Calculated properties

Compound & Symmetry & System & Method & Remark & Distance from the Pb atom to its nearest neighbour, P (charge 0) [Å] & Displacement of the Pb atom from the lattice site (charge 0) [Å] \\
\hline
zinc-blende AlP & F-43m & Pb on Al's site & DFT-r2SCAN & this charge state isn't settled & 2.63 & 0.04 \\